Calculated properties

Task: estimate the transition-state theory on rev-vdW-DF2//r2SCAN+rVV10 result for the reaction Mo(NtBu)2(NMe2)* + H2 → MoH(NtBu)(NHtBu)(NMe2)* on a-HfO2 (6.7 OH/nm²) after the reaction O-H* + Mo(NtBu)2(NMe2)2 → O-Mo(NtBu)2(NMe2)* + HNMe2 (2.39 nm² cell, gas at 10 Pa) (remark: not checked against measurements; one patch of a glass that a learned potential made; other bonds change too; the product can fall back, so it assumes a further step that takes 1 s; the reference surface relaxed to a lower form; with estimated vibrations).
Answer: log10 of the net rate per site in s⁻¹ at 150 °C, for this reaction in the absence of competing ones -13.2, log10 of the net rate per site in s⁻¹ at 250 °C, for this reaction in the absence of competing ones -12.8, log10 of the net rate per site in s⁻¹ at 350 °C, for this reaction in the absence of competing ones -12.6 and log10 of the net rate per site in s⁻¹ at 450 °C, for this reaction in the absence of competing ones -12.5

Q: What does HSE06-D3(BJ)//r2SCAN+rVV10 give for tetrakis(dimethylamido)hafnium adsorbed on a full inhibitor layer of (dimethylamino)dimethyl(octyl)silane (bound by SiMe2(nOct)(NMe2) + H* → SiC10H23* + C2H7N; 2.8 per nm²) on amorphous SiO2 with 4.1 OH per nm² (1.45 nm² cell) (remark: not checked against measurements; one patch of a glass that a learned potential made; the slab has a lower form)?
A: The molecular adsorption energy (negative if bound) is -1.00 eV.

Task: estimate the optB88-vdW//r2SCAN+rVV10 result for the reaction CCTBA → Co2(CO)5(C6H10)* + CO* (CCTBA = dicobalt hexacarbonyl tert-butylacetylene) at a full inhibitor layer of butanethiol (bound by BuSH → C4H9S* + ½ H2; 5.7 per nm²), less one molecule per cell, on clean Ru(0001) (1.57 nm² cell) (remark: not checked against measurements; a spectator ligand has slipped on or left its metal; other bonds change too).
Answer: reaction energy from the separated reactants to the adsorbed products 0.66 eV

Task: estimate the optB88-vdW//r2SCAN+rVV10 result for the reaction MoCl5 → MoCl4* + Cl* at a full inhibitor layer of butanethiol (bound by BuSH → C4H9S* + ½ H2; 5.3 per nm²), less one molecule per cell, on (110)-oriented W with a (2×1) superstructure of O in threefold hollows (one O per two surface W atoms) (1.70 nm² cell) (remark: not checked against measurements; an unconfirmed saddle; the reference layer relaxed to a lower form).
Answer: saddle-point energy relative to the isolated reactants -0.92 eV and ΔE‡ shift of the TS level by the inhibitor (inhibited − uninhibited, best site on each) 0.96 eV

Q: What does rev-vdW-DF2//r2SCAN+rVV10 give for the reaction [C4H9S]* + ZnEt2 → Et* + [C4H9S]ZnEt (ZnEt2 = diethylzinc) at a full inhibitor layer of butanethiol (bound by BuSH → C4H9S* + ½ H2; 5.6 per nm²) on pristine (100) surface of TiN (1.78 nm² cell) (remark: not checked against measurements; other bonds change too; the reference layer relaxed to a lower form)?
A: The overall reaction energy, separated reactants to separated products is 2.21 eV.

Task: estimate the r2SCAN+rVV10 result for tricarbonyl(trimethylenemethane)ruthenium adsorbed on clean Cu(100) (1.01 nm² cell) (remark: the adsorbed molecule has a nearly broken bond).
Answer: shift in the slab cell's dipole moment caused by adsorption (positive end towards vacuum counted as positive) -0.02 e Å, ΔWF upon adsorption -0.02 eV, zero-point vibrational energy correction to E_ads -0.14 eV and harmonic ΔS of adsorption at 250 °C and 1 bar -181 J/(mol K)